DFT results

* monoclinic ZrTiMo2S8 (Cm): LDA volume 17.6 Å³/atom